Calculated properties

- (110) MnFe2Co surface (P4mm), 5.9 Å film: DFT-PBEsol density of states within about 0.2 eV of the Fermi level 1.349 states/eV per atom, spin polarisation near the Fermi level 8.19 %, largest spin moment on one atom 3.072 μB